First-principles data

| Formula | Method | Remark | Valence band offset E_v(film) − E_v(substrate) [eV] | Conduction band offset E_c(film) − E_c(substrate) [eV] |
|---|---|---|---|---|
| Pm-3m BaSnO₃(100) with a P4/nmm ThOTe(001) overlayer | r2SCAN+rVV10 with HSE06 band edges | - | 0.46 | -1.58 |
| F-43m ZnS(100) with a Pna2₁ ZnGeN₂(010) overlayer | r2SCAN+rVV10 with HSE06 band edges | - | 0.17 | 0.03 |
| I-42d AgAlTe₂(103) with an I-42d AgInSe₂(103) overlayer, fit 3 | r2SCAN+rVV10 with dielectric-dependent hybrid r2SCAN band edges | not checked against measurements | -0.24 | -1.48 |
| Fm-3m BaO(100) with a P4/nmm BaHCl(001) overlayer | r2SCAN+rVV10 with HSE06 band edges | - | -2.01 | -0.81 |